Calculated properties

According to HISS, LaAuO2 (space group R-3m) has a computed band gap of 4.1 eV.
According to DFT-r2SCAN, Be3Cd3S5Se (space group P3m1) has an energy of formation of -0.9 eV/atom.
According to vdW-DF3-opt1, Sr2MgI6 (space group C2/m) has a computed band gap of 3.1 eV.
At the DFT-HSE06 level, CsScS2 (space group P6_3/mmc) (external pressure of 3 GPa) shows a computed smallest direct gap of 3.542 eV.
According to DFT-PBEsol, GaAlP2 (space group P2/m) has a shear modulus (Hill average) of 46.75 GPa, a Young's modulus (Hill average) of 116.9 GPa, a Poisson's ratio (Hill average) of 0.250, a Vickers hardness (empirical estimate) of 7.060 GPa and a longitudinal speed of sound in a polycrystal of 6.626 km/s.
At the DFT (LDA) level, MoAsP (space group C2/m) shows a density of states within about 0.2 eV of the Fermi level of 0.350 states/eV per atom.
According to DFT-r2SCAN, Co2Pt2IrAl (space group P4mm) has a volume of 13 Å³/atom.
At the r2SCAN+D3(BJ) level, HfSnS2Se2 (space group Cm) (remark: without LO-TO splitting) shows a top optical phonon of 309 cm-1.
According to DFT-HSE06, Pd7Cd (space group Fm-3m) (+2.4% [110] uniaxial strain) has a volume of 15 Å³/atom.
At the rSCAN level, KCd2BO3BrCl (space group R3) shows a computed smallest direct gap of 3.699 eV.
According to DFT-PBEsol, ZrIr2Zn (space group P4/mmm) has a phonon-limited resistivity at 300 K of 9 μΩ cm.
According to PET-OMAD-S (machine-learned potential), ScAu2Ga (space group Fm-3m) has a bulk modulus of 114 GPa.
According to DFT-r2SCAN, SnGeO4 (space group P-421m) has a lattice constant a of 4.584 Å, a lattice constant c of 6.084 Å, a density of 6.633 g/cm³ and a mean distance to the nearest neighbour of 1.919 Å.
According to DFT-PBEsol, VNbMoP3 (space group R3) ((0001) biaxial strain, ε = +0.8%) (remark: without LO-TO splitting) has a top optical phonon of 417 cm-1.
At the PET-OMAD-S (machine-learned potential) level, HgZnSe2 (space group P3m1) shows an energy of formation of -0.4 eV/atom.
According to DFT-r2SCAN, stannite Cu2HgGeS4 (space group I-42m) (-0.75% uniaxial strain along [110]) has a mean transverse strain of 0.244 %.